Calculated properties

Formula & Space group & System & Functional & Remark & Result \\
\hline
Mo3Si & Pm-3n & interstitial Ar, most stable site, Ar next to 3 Mo and 2 Si, Ar taken from Ar gas & r²SCAN+rVV10 on rescaled r²SCAN geometries & not checked against measurements; the small cell strains the interstitial, raising its energy & solution energy E_sol excluding zero-point energy 13.75 eV; E_sol incl. r2SCAN ZPE 13.82 eV \\
amorphous gallium-zinc oxide (5:1 Ga:Zn) & - & O atom (bonded to 3 Ga; 3.14 Å from the defect) at an O vacancy (charge +2; the missing O was bonded to 3 Ga; nearest metals Ga at 1.8 Å, Ga at 1.9 Å, Ga at 2.6 Å, Ga at 3.2 Å and Ga at 3.3 Å) & r2SCAN & not checked against measurements; a learned potential made the glass; includes a lasting rearrangement of the glass; without the cell's charged background, about 0.2 eV higher per unit of positive charge; with the core hole its sign may differ & initial-state O 1s core-level shift (CLS) from the mean O binding energy in the defect-free film 0.03 eV; O 1s binding energy shift without final-state effects, relative to the same atom in the absence of the defect -0.16 eV \\
reaction WOF4(g) + 2/3 CH3CH2OH(g) → W(s) + 1/3 CO2(g) + CO(g) + 4 HF(g) & - & - & CCSD(T) with measured sublimation enthalpies & - & reaction enthalpy at 298 K 3.11 eV \\
AlN & - & Ir-on-Al substitution, net spin 2 μB at charge 0 and 3 μB at charge -1 & HSE06 & - & (0/-) thermodynamic transition level above the valence band edge 3.19 eV; (0/-) thermodynamic transition level below the conduction band edge 2.40 eV \\
shorted FeCAP made of (111)-oriented Pca21 HfO2 and Ru(0001) electrodes & - & 6 cation planes thick, hcp Ru strained to fit the film, abrupt single-domain model, polarization counted from cubic fluorite, with 1 O added for each outermost cation at its top interface & RPBE on r²SCAN+rVV10 geometries & not checked against measurements & average electron barrier of the two contacts, poled up minus poled down -0.02 eV; energy difference between the two polarisation directions (upward minus downward) -0.52 J/m² \\
gaseous GaO & - & name: gallium monoxide & binary-encounter-Bethe (BEB) theory on G0W0 levels//ωB97X-D3(BJ) & not checked against measurements & electron energy E_max at peak ionization cross section 84 eV \\
Si3N4/GaN structure with polar interfaces & - & N atom (bonded to 4 Ga at 1.93 to 1.97 Å; 3.2 Å from the defect's centre; 5.9 Å into the GaN from the interface at the N face (000-1) of GaN) at an N vacancy (charge -1; 6.0 Å into the GaN from the interface at the N face (000-1) of GaN) in a stack & PBEsol ΔSCF on HSE06 geometries & atoms' shifts narrowly missed their lab check; one small model of the interface & N 1s CLS vs. the mean BE in the defect-free GaN interior -0.52 eV; initial-state N 1s CLS vs. the mean line of the defect-free GaN interior -0.42 eV; N 1s CLS, final-state term (zero at the mean line inside defect-free GaN) -0.10 eV \\
dissociation of adsorbed Hf(NH)F2 into adsorbed HfNF2 and H on the Hf/N-terminated HfN(100) surface & - & - & RPBE//rev-vdW-DF2 & this method puts whole depositions too far uphill & reaction energy E_rxn, non-interacting separate adsorbates 0.28 eV \\
4H-SiC & P63mc & B on Si's site next to Ga on Si's site, in its lowest form at each charge & HSE06 & not checked against measurements & relaxation volume in charge state -1 with the Fermi level at the valence band maximum -1.9 Å^3; charge-state -1 relaxation volume, Fermi level pinned to the conduction band edge -2.3 Å^3; strain derivative of the defect formation energy, dE_f/dε, for biaxial tension in the (001) plane, q = -1, E_F at the VBM 106 meV/%; rate of change of the formation energy with uniaxial-stress tensile strain along [100], q = -1, Fermi energy at the valence band edge, lowest value over orientations 17 meV/%; max ∂E_form/∂ε for [100] uniaxial stress, tension positive, maximum taken over orientations, charge state q = -1, ε_F = VBM 59 meV/% \\
clean cubic TaN(100) in a distorted geometry & - & C atom (bonded to 3 H and C; one of 3 alike) of intact adsorbed AlEt3, coverage 0.65 per nm² & r²SCAN on r²SCAN+rVV10 geometries & the thin slab distorts; the surface is metastable, as it has a lower form & ground-state Bader charge of C 0.06 e; Bader charge of C with the core hole (hole charge included) -1.09 e; core-hole-induced increase in the adsorbate's Bader electron count (overestimates CT) 0.40; spread of the C 1s initial-state shifts across like atoms (highest minus lowest) 0.36 eV \\
amorphous mixed oxide of indium, gallium and zinc in the atomic proportions 1:3:2 & - & Ga atom (bonded to 4 O; 3.58 Å from the defect) at interstitial H (charge -1; as a hydroxyl; nearest metals Zn at 2.7 Å, Ga at 2.7 Å, Ga at 2.9 Å, In at 2.9 Å and Ga at 3.2 Å) & LAK on r²SCAN geometries & such values missed their lab check; a learned potential made the glass; metals trap two of the electrons, and in HSE06 such forms are almost never as stable as charge +1 & ⁷¹Ga quadrupolar coupling constant C_Q 23.5 MHz \\
cubic In2O3 & - & pair made of F at an interstitial site and a Mg-on-In substitution, charge -1, spin 1/2, on the In site with 6 O at a mean 2.18 Å, about C1 symmetry, nucleus: In with 6 O at 2.12 to 2.25 Å, 3.52 Å from the atom with the most spin & r²SCAN on HSE06 geometries & a lower, rearranged state exists & C_Q(¹¹⁵In) 119 MHz; net unpaired spin inside the atomic Voronoi polyhedron -0.001 electrons \\